DFT results

1. PdCsO6Br (P312): DFT (LDA) calculated lowest direct band-gap energy E_dir 1.407 eV
2. Mo2S2SeTe (P3m1), -1% equibiaxial strain in (0001): HSE03 calculated lowest direct band-gap energy E_dir 1.532 eV
3. carbon diselenide (CSe2) (P42/mnm): rev-vdW-DF2 calculated lowest direct band-gap energy E_dir 2.120 eV
4. Al2InYN4 (C2/m): mBJ calculated lowest direct band-gap energy E_dir 2.756 eV
5. carbon dioxide (CO2) (P42/mnm), 1 GPa: rev-vdW-DF2 calculated lowest direct band-gap energy E_dir 6.959 eV
6. SnCs2Cl4I2 (I4/mmm): DFT-HSE06 calculated lowest direct band-gap energy E_dir 2.345 eV, median energy of optical excitations 8.989 eV
7. ScLu5N6 (C2/m): HSEsol calculated lowest direct band-gap energy E_dir 1.437 eV
8. InAsO4 (C2221): SCAN0 calculated lowest direct band-gap energy E_dir 5.754 eV
9. Fr8ZrTiTe8 (Amm2): r²SCAN50 calculated lowest direct band-gap energy E_dir 4.849 eV
10. Pb3SSe2 (P-3m1): PBEsol0 calculated lowest direct band-gap energy E_dir 1.192 eV
11. Pt2SnHfSe8 (P2/m): DFT-HSE06 calculated lowest direct band-gap energy E_dir 1.389 eV
12. C14H10N4O4 (P-1), -1.6% uniaxial strain along [100]: DFT (LDA) calculated lowest direct band-gap energy E_dir 2.332 eV